Calculated properties

Q: What does r2SCAN meta-GGA give for WGeSi (No. 38) (remark: doubtful)?
A: The DOS within ~0.4 eV of EF is 0.144 states/eV per atom.

Task: estimate the PBE+D3(BJ) result for MoPtS4 (P-3m1) (+2% uniaxial strain along [0001]).
Answer: DOS within ~0.4 eV of EF 0.344 states/eV per atom, strain energy per atom 0.832 meV per atom and stress along the uniaxial loading direction (positive for tension) 0.865 GPa

Q: What does rSCAN give for MoNb7N8 (No. 10)?
A: The DOS within ~0.4 eV of EF is 0.472 states/eV per atom.

Q: What does DFT-LDA give for V3WS8 (No. 44)?
A: The DOS within ~0.4 eV of EF is 0.569 states/eV per atom, the spin polarisation near the Fermi level is -6.73 % and the maximum spin magnetic moment on a single atom is 0.444 μ_B.

Q: What does rev-vdW-DF2 give for AuGaTe2 (No. 140)?
A: The DOS within ~0.4 eV of EF is 0.282 states/eV per atom.

Q: What does DFT (PBEsol) give for Au2CuSn3 (No. 8) (under biaxial strain of -2% in the (010) plane) (remark: doubtful)?
A: The DOS within ~0.4 eV of EF is 0.363 states/eV per atom.

Q: What does DFT (PBE) give for VTaC2 (P2/m)?
A: The DOS within ~0.4 eV of EF is 0.472 states/eV per atom.

Q: What does DFT (PBE) give for Co3NiSi8 (No. 221)?
A: The DOS within ~0.4 eV of EF is 0.303 states/eV per atom.